Simulation summary

Calculations on K2PF5 in I4mm, No. 107 with DFT (LDA) (remark: doubtful) yield a hole conductivity effective mass (directional harmonic mean) of 4.085 m_e.
With DFT-PBEsol, we obtain for Sn2GePb9 in P3m1 (remark: without LO-TO splitting) a maximum zone-center phonon frequency (no LO-TO splitting) of 167 cm⁻¹.
Calculations on Hf2Ti4CN5 in P3m1, No. 156 with MS1 yield a calculated band-gap energy of 0.00 eV.
Calculations on SrCa2SSe2 in Immm, No. 71 ((001) in-plane biaxial strain of -3.6%) with DFT-PBEsol (remark: without LO-TO splitting) yield a maximum zone-center phonon frequency (no LO-TO splitting) of 274 cm⁻¹.
Calculations on InGaAl2P4 in P-42m, No. 111 (under uniaxial strain of +1.6% in the [001] direction) with DFT-r2SCAN yield a lowest q = 0 optical phonon frequency ν_opt (minus sign if imaginary) of 85.13 cm⁻¹.
With HSE12, we obtain for ReRuRhGe in F-43m, No. 216 a N(E) within ~0.2 eV of EF of 1.218 states/eV per atom and a mean carrier speed at the Fermi energy of 2.545 10⁵ m/s.
Calculations on TlScS2 in P63/mmc with DFT-r2SCAN yield an atomic volume of 23.3 Å3/atom.
Calculations on L21 Co2FeAl ((001) in-plane biaxial strain of -3%) with DFT-r2SCAN yield a ρ_calc of 7.557 g/cm^3, a mean nearest-neighbor separation of 2.431 Å, a shortest Al–X distance (X in the first shell) of 2.431 Å, a longest Al bond length in the first coordination shell of 2.431 Å and a strain perpendicular to the (001) plane of 3.455 %.